Simulation summary

When the etch step Cl2(g) → Cl (held as an anion, near the surface but with no covalent bond to it) + Cl (on 1 S) (Cl2 breaking its Cl-Cl bond) on monolayer WS2 (1.39 nm² cell) is calculated with r²SCAN+rVV10 (remark: not checked against measurements), the adsorption energy before reaction (negative if bound) is -0.25 eV and the reaction energy (from the separated reactants to the product) is 1.14 eV.

We ran HSE06-D3(BJ)//r²SCAN+rVV10 with a ωB97M-V cluster correction on the reaction SiH2Cl2(g) → SiH2Cl* + Cl* (dissociative adsorption; SiH2Cl goes to the Ge atom and Cl to the Si atom) at the two atoms of one dimer (bare Ge and bare Si) on 2×1-reconstructed Ge(001), otherwise H-terminated (2.56 nm² cell) (remark: not checked against measurements) and found that its adsorption energy before reaction (negative if bound) is -0.51 eV and its reaction energy (from the separated reactants to the product) is -2.13 eV.

When the etch step (*O)3Si(CH3) + H2O(g) → (*O)3Si(OH) + CH4(g) (H2O replacing CH3) on a-SiO2 (4.1 Si-CH3/nm²) (at the Si that starts bonded to O at 1.61, O at 1.64, O at 1.66 and C at 1.84 Å, whose 1.84 Å bond breaks, 1.45 nm² cell) is calculated with HSE06-D3(BJ)//r²SCAN+rVV10 with a ωB97M-V cluster correction (remark: not checked against measurements; one patch of a glass that a learned potential made; one site of one small amorphous model), the adsorption energy before reaction (negative if bound) is -0.37 eV.

We ran r²SCAN+rVV10 on the ligand transfer F* + Si(CH3)4 → CH3* + SiF(CH3)3, which hands CH3 to a top Sr atom (originally bonded to 7 F) on SrF2(111) (1.29 nm² cell) (remark: not checked against measurements) and found that its adsorption energy before reaction (negative if bound) is -0.37 eV, its reaction energy (from the separated reactants to the separated products) is 1.51 eV, its reaction energy (from the separated reactants to the adsorbed products, before desorption) is 0.95 eV and its desorption energy of the gaseous product is 0.55 eV.

When the etch step (*N)2(*NH)SiF + HF(g) → (*N)2SiF2···*NH2 (HF adding across the Si-N back bond (to *NH), with a neighbouring group of the surface as the proton's relay) on β-Si3N4(0001) with OH and NH coverages of 6.0 and 6.0 nm⁻² (1.50 nm² cell) is calculated with HSE06-D3(BJ)//r²SCAN+rVV10 (remark: not checked against measurements; the surface is metastable, as it has a lower form), the adsorption energy before reaction (negative if bound) is -0.51 eV and the reaction energy (from the separated reactants to the product) is 0.34 eV.

We ran rev-vdW-DF2//r²SCAN+rVV10 on the reaction AsH3(g) → AsH2* + H* (dissociative adsorption) at two neighbouring rebonded atoms at a step's foot (bare Si and bare Si) on otherwise H-passivated Si(001)-2×1 surface with rebonded SB steps (4.73 nm² cell) (remark: not checked against measurements) and found that its adsorption energy before reaction (negative if bound) is -0.77 eV and its reaction energy (from the separated reactants to the product) is -2.69 eV.

We ran rev-vdW-DF2//r²SCAN+rVV10 on the reaction Mg(C5H5)2(g) + H* → MgC5H5* + C5H6(g) (exchange with a surface group; the molecule's C atom bonds to the surface group's H atom, and the rest of the molecule stays on the surface) at a surface N adatom on H-covered In0.25Ga0.75N(0001)-2×2 with N adatoms (1.11 nm² cell) (remark: not checked against measurements; one random arrangement of the alloy) and found that its adsorption energy before reaction (negative if bound) is -1.34 eV, its reaction energy (from the separated reactants to the separated products) is 0.59 eV, its reaction energy (from the separated reactants to the adsorbed products, before desorption) is -0.02 eV and its desorption energy of the gaseous product is 0.62 eV.

We ran rev-vdW-DF2//r²SCAN+rVV10 on the ligand transfer F* + Sn(acac)2 → acac* + SnF(acac), which hands acac to a top Zr atom (originally bonded to 6 F) on (100) face of β-ZrF4 (1.54 nm² cell) (remark: not checked against measurements) and found that its adsorption energy before reaction (negative if bound) is -1.49 eV, its reaction energy (from the separated reactants to the separated products) is -1.04 eV, its reaction energy (from the separated reactants to the adsorbed products, before desorption) is -2.40 eV, its desorption energy of the gaseous product is 1.36 eV and its reaction energy (from the separated reactants to the separated products, in the surface's lowest form found) is -1.13 eV.